TiNb2 (space group P21/m) was studied in r2SCAN+rVV10, where its net magnetic moment equals 0.0 μB per atom. CuB3P2S2 (space group P-4m2) was studied in HSE06, where its net magnetic moment equals 0.0 μB per atom. Within r2SCAN+rVV10, ordered CaTe0.5Se0.5 (space group R-3m) is found to have a formation energy of -2.1 eV per atom. Within isotropic Eliashberg theory in r2SCAN, CaAl4Ti5N10 (space group P3m1) (spin-orbit: if heavy) is found to have a superconducting temperature by isotropic Eliashberg theory of 18.2 K. ScMgRhSn (space group F-43m) was studied in PBEsol, where its bulk modulus equals 114 GPa. Within r2SCAN, BaAu2SnTe4 (space group P-42_1c) is found to have a density of 6.82 g/cm³, an energy above competing phases of 36 meV/atom and a cohesive energy of 3.27 eV/atom. AlCrF6 (space group P312) was studied in r2SCAN+U, where its volume equals 10 Å³ per atom. Within rev-vdW-DF2, Ba8Bi3C6H6Te3I4F15 (space group P3) is found to have a volume of 21 Å³ per atom. Within AMSET without the carriers' screening of phonons (r2SCAN's bands fitted to HSE06's, with spin-orbit coupling), rutile (TiO2) (temperature: 900, bands: hse06, carriers: holes, doping: 19) is found to have a Seebeck coefficient with 10¹⁹ holes per cm³ at 900 K by AMSET of 483 μV/K, a peak power factor with holes at 900 K by AMSET of 4.1 μW/(cm K²), a peak power factor with holes at 900 K by AMSET along the best axis of 4.4 μW/(cm K²), a ratio of the best axis's peak power factor with holes at 900 K by AMSET to the worst axis's at that doping of 1.3 and a peak figure of merit with holes at 900 K for an assumed lattice of 0.27. In4BiTe2 (space group I4_1/amd) was studied in r2SCAN+rVV10, where its formation energy equals -0.1 eV per atom. InSbSi2Te6 (space group R3) (temperature: 300) was studied in Boltzmann equation in r2SCAN+rVV10, where its mean lattice thermal conductivity at 300 K by the Boltzmann equation in r2SCAN equals 1.73 W/(m K), its lattice thermal conductivity in its worst direction at 300 K by the Boltzmann equation in r2SCAN equals 0.73 W/(m K), its ratio of the best direction's lattice thermal conductivity to the worst's at 300 K by the Boltzmann equation in r2SCAN equals 3.07, its mean width of the phonons, as a share of their frequency, at 300 K by the Boltzmann equation in r2SCAN equals 2.00 % and its share of the lattice thermal conductivity that is tunnelling between modes at 300 K by the Boltzmann equation in r2SCAN equals 6.00 %. Cr2Te2Se (space group P6_3/mmc) was studied in r2SCAN+rVV10, where its density equals 6.15 g/cm³, its energy above competing phases equals 20 meV/atom and its cohesive energy equals 3.58 eV/atom.